First-principles data

Compound, Space group, Case, Functional, Remark, Result
low quartz (SiO₂), -, "C-H pair (C_Si–Hᵢ), charge +1, C1 symmetry, local vibrational mode: the 3rd highest of 6", r2SCAN meta-GGA, "its lab check passed, but had no case like this", Δω_harm (¹²C→¹³C at defect C) -38.5 cm^-1
"fluorinated ZnO(101̄0) in the wurtzite structure, 11.9×10¹⁴ F/cm²", -, "reaction Zn* + PMe3(g) → Zn(PMe3)* at a top Zn atom (originally bonded to 4 F and 1 O), 1.34 nm² surface cell", ωB97M-V//r2SCAN+rVV10, "not checked against measurements; a state may be metastable; the surface is metastable, as it has a lower form", ligand uptake energy (negative = exothermic) -1.29 eV
amorphous In-Ga-Zn oxide (In:Ga:Zn = 2:1:1), -, "O atom (bonded to 2 In, 1 Ga and 1 Zn; 2.51 Å from the defect) at an O vacancy (charge 0; the missing O was bonded to 2 Ga and 1 Zn; nearest metals Ga at 1.4 Å, Ga at 1.5 Å, Zn at 2.1 Å, Ga at 2.8 Å and Ga at 3.7 Å)", r2SCAN meta-GGA, such values missed their lab check; a learned potential made the glass, ¹⁷O quadrupolar coupling constant C_Q 4.08 MHz; η (EFG) 0.72
BN, F-43m, "interstitial H, charge -1", HSE06 hybrid DFT, -, d(H–N) for the 4th–6th nearest N atoms 1.86 Å; H–N stretching force constant for the 4th to 6th nearest N atoms 6.1 eV/Å²
gas-phase reaction PdCp(allyl) + NH3 → Pd(allyl)(NH2) + CpH, -, -, transition-state theory on r2SCAN-D4//PBE0-D3(BJ), not checked against measurements; the saddle lies below the separated products; the barrier from the reactants' complex may be much higher, log10 k_eff (s⁻¹) per molecule at 100 Pa co-reactant pressure and 200 °C -5.3; log10 k_eff (s⁻¹) per molecule at 100 Pa co-reactant pressure and 300 °C -3.8; log10 k_eff (s⁻¹) per molecule at 100 Pa co-reactant pressure and 400 °C -2.9
SiCl₃N(CH₃)₂* → SiCl₂N(CH₃)₂* + Cl* on the Si-terminated CoSi₂(111) surface, -, -, optB88-vdW//rev-vdW-DF2, the same calculation in rev-vdW-DF2 missed its lab check, reaction barrier measured from the adsorbed reactant 0.94 eV; saddle-point energy with respect to the gaseous reactant 0.17 eV
hydrogen interstitial defect in amorphous In-Ga-Zn oxide of metal composition In:Ga:Zn = 3:2:1, -, -, DD-PBE0, a learned potential made the glass; not checked against measurements; in r2SCAN it would probably ionise first at some sites, "standard deviation of the easiest single hop's barrier height over sites, for H hopping from metal to metal in charge state -1 0.40 eV"
safflorite (CoAs₂), "Pnnm, #58", "r2SCAN cell and atomic positions, with b > a > c", HSE06 hybrid DFT, -, "ρλ along the a axis at constant λ 53.3 ×10⁻¹⁶ Ω m²; ρλ along the b axis at constant λ 73.9 ×10⁻¹⁶ Ω m²; (ρ₀λ)_c, constant mean free path 11.0 ×10⁻¹⁶ Ω m²; resistivity-mean free path product ρλ in the constant-λ approximation (from the orientationally averaged conductivity) 24.3 ×10⁻¹⁶ Ω m²"
H_i at the Si₃N₄/GaN interface for both polarities of GaN, -, "inside the a-Si₃N₄ film, 0.9 Å from its boundary with nitrogen-face GaN(0001̄) (interface no. 2), bonding partners 1 N at net charge +1, 1 Si at net charge -1", HISS, one site in one model; the same calculation in HSE06 missed its lab check, "trap energy E_T − E_V for the +1/-1 transition, with respect to the GaN valence band 3.47 eV"
bare buckled-dimer Si(100)-p(2×2) surface, -, "band of the antisymmetric C-H stretch of CH3 bonded to N (the higher in wavenumber of 2 such; 2 modes per cell) at the reacting site after the step SiMe3(NMe2) → SiMe3* + NMe2*, cell area 1.2 nm²", r2SCAN+rVV10, the product may have lower forms, intensity-weighted band centre (harmonic) 3082 cm^-1; Morse estimate of the anharmonic vibrational wave number 2953 cm^-1; vibrational wavenumber in the harmonic approximation with hydrogen exchanged for deuterium 2280 cm^-1
amorphous InGaZnO4, -, "O atom (bonded to 1 In, 1 Ga and 1 Zn; 2.77 Å from the defect) at an O vacancy holding one H (charge -1; as H on metal; the missing O was bonded to 3 In and 1 Zn; nearest metals Zn at 1.6 Å, In at 1.9 Å, In at 2.4 Å, In at 2.4 Å and Ga at 3.5 Å)", LAK on r2SCAN geometries, "such values missed their lab check; a learned potential made the glass; metals trap two of the electrons, and in HSE06 such forms are almost never as stable as charge +1", ¹⁷O quadrupolar coupling constant C_Q 4.92 MHz
gas-phase dissociative ionization e⁻ + SiCl3(NEtMe) → SiCl2(NEtMe)⁺ + Cl + 2 e⁻, -, -, r2SCAN-D4//ωB97X-D3(BJ), not checked against measurements, thermodynamic threshold energy at 0 K 11.27 eV
gaseous dimethylcadmium (CdMe2), -, "Cd atom (bonded to 2 C), isolated, in vacuum", RPBE ΔSCF on r2SCAN+rVV10 geometries, "its lab check passed, but lacked some of these elements; its calibration, in a metal, may not carry over", "Cd 3d5/2 core ionization energy (vacuum-level reference, calibrated using one measured peak) 411.66 eV"
"Si-O hydrolysis aided by H₂PO₄⁻ (aqueous, SiO₂ modeled as the cluster Si(OH)₂F-OSi(OH)₃)", -, "3 additional explicit H₂O, etchant at 1 mol L⁻¹, alternative pathway (associative) rather than the lowest found", PBE0-D3(BJ)/SMD//B3LYP-D4, this method missed its lab check, Gibbs energy of activation at 25 °C taken as the largest increase from the reactants or any preceding minimum 66.6 kJ mol⁻¹
C substituting for O together with added H near the amorphous SiO₂/amorphous InGaZnO₄ interface (structural model 2), -, "z = 1.7 Å into amorphous SiO₂, with z = 0 at interface 1", r2SCAN meta-GGA, one site in one model; the passivant doesn't stay bonded at the defect; includes a wider rearrangement of the stack; not checked against measurements, "energy released on binding a free H atom, with the Fermi level at the valence-band maximum of amorphous InGaZnO₄ 3.96 eV"
gas-phase reaction MoH2Cp2 + Si(OSiH3)3 → MoHCp2 + SiH(OSiH3)3, -, "second reactant: a molecular model of an E′ centre, which is a threefold Si with an unpaired electron; surface modeled: silica", PBE0-D3(BJ)//ωB97X-D3(BJ), not checked against measurements, ΔH_r(T = 298 K) -120.1 kJ mol⁻¹